Crystal & Symmetry & Case & Method & Remark & Result \\
\hline
AlN & F-43m & Ge_N at the ISF on the (111) plane, in the q = -1 charge state & PBEsol on rescaled r2SCAN geometries (VASP) & not checked against measurements; uncertain by about 0.02 eV from the potential step across the fault & dopant segregation energy at the site closest to the fault plane, taken from the side of the polar fault with the lower dopant energy, negative values meaning segregation is favored 0.498 eV; dopant segregation energy at the most favorable site near the fault, taken from the side of the polar fault with the lower dopant energy, negative values meaning segregation is favored 0.098 eV \\
C & Fd-3m & interstitial Li atom at an intrinsic stacking fault (ISF) on (111), in the q = +1 charge state & r2SCAN (VASP) & not checked against measurements & ΔE$_{seg}$, most favourable site in the fault, negative values favouring segregation -1.038 eV \\
CdSe & P63mc & Mg on Cd's site at the I2 stacking fault on (0001), charge 0 & HSE06 on r2SCAN geometries (VASP) & not checked against measurements & segregation energy at the site closest to the fault plane (negative = bound) 0.007 eV; ΔE$_{seg}$ (most favorable site near the fault, negative = segregation favored) 0.002 eV \\
H in place of one Ti atom 2.2 Å below the TiN(100) surface & - & H sits at the side of the vacancy, whose formation is included & r2SCAN+rVV10 on rescaled rev-vdW-DF2 geometries & the same calculation in rev-vdW-DF2 missed its lab check on pure metals; reference state: run without spin, though it may be magnetic & impurity segregation energy, E(this site) − E(same site type 4.2 Å deep) -0.57 eV \\